With HSE06, we obtain for a (0001) surface slab of Mg3YCu3 (thickness ≈ 9 Å, indices referred to the ordered cell, Li substituted for the outermost Mg) a DOS within ~0.2 eV of EF of 0.447 states/eV per atom.

With HISS+SOC, we obtain for the (100) surface plane of tetragonal IrRhNi2 [I-4m2] (thickness t = 3.6 Å) a DOS within ~0.2 eV of EF of 0.482 states/eV per atom.

With HSE06, we obtain for Au2Ag3In2 [C2/m] a DOS within ~0.2 eV of EF of 0.234 states/eV per atom.

Calculations on the (110) surface of Nb2Au3 [I4/mmm] (8.1 Å film) with HSEsol yield a DOS within ~0.2 eV of EF of 0.671 states/eV per atom.

Calculations on tetragonal CaSc4Zn5 [P4/mmm] with LDA yield a DOS within ~0.2 eV of EF of 0.864 states/eV per atom.

With r2SCAN+SOC, we obtain for the (10-10) surface plane of hexagonal Y2Pt3Cu [P63/mmc] (thickness t = 14.1 Å) a DOS within ~0.2 eV of EF of 0.526 states/eV per atom.

Calculations on the (10-10) surface plane of hexagonal YNi2Ge [P63/mmc] (thickness t = 3.5 Å) with HSE06 yield a DOS within ~0.2 eV of EF of 0.565 states/eV per atom.

With r2SCAN, we obtain for rhombohedral Ba2NiGe [R3m] a DOS within ~0.2 eV of EF of 0.777 states/eV per atom and a mean Fermi velocity ⟨vF⟩ of 2.638 10⁵ m/s.